Computed values

| Crystal | Symmetry | System | Functional | Work function [eV] |
|---|---|---|---|---|
| NbRu5 | Cmmm | (100) surface, t_film = 5.7 Å | optB88-vdW | 4.6 |
| Y2Al | Pnma | (010) surface, t_film = 5.1 Å | DFT-PBEsol | 3.1 |
| Sc2HfIr2 | P-3m1 | (11-20) surface, t_film = 4.5 Å | vdW-DF3-opt2 | 3.8 |
| Ir2Ni | I4/mmm | (101) surface, t_film = 10.4 Å | DFT-r2SCAN | 4.9 |
| Ti7Co6 | R-3m | (10-11) surface, t_film = 12.5 Å | vdW-DF-C09 | 3.4 |
| TaPtZn2 | P4mm | (110) surface, t_film = 6.0 Å | DFT-PBEsol | 4.6 |
| RbCuFCl2 | I4/mcm | (100) surface, 10.9 Å film | DFT-HSE06 | 6.4 |
| IrIn3 | Pnma | (010) surface, t_film = 12.5 Å | DFT-PBEsol | 4.0 |
| Sc6NiZn5 | Cmmm | (010) surface, t_film = 6.9 Å | r2SCAN+rVV10 | 4.1 |
| B2 OsAl | - | (110) surface, t_film = 10.6 Å | DFT-PBEsol | 5.0 |
| MgSc3Pd2 | P4/mmm | (110) surface, t_film = 4.7 Å | DFT-PBEsol | 3.6 |
| Ca4Se3 | R-3m | (10-11) surface, 7.1 Å film | DFT-PBEsol | 3.6 |
| Ru3GeSi2 | P4/mmm | (110) surface, t_film = 8.3 Å | DFT (LDA) | 5.1 |
| TaNbWSi6 | Fmm2 | (010) surface, 8.0 Å film | r2SCAN+D3(BJ)-ATM | 4.3 |
| Zr2GaC | R3m | (11-20) surface, 4.9 Å film | DFT-PBEsol | 3.4 |
| Y3PSb2 | I4/mmm | (100) surface, t_film = 8.4 Å | DFT-HSE06 | 3.8 |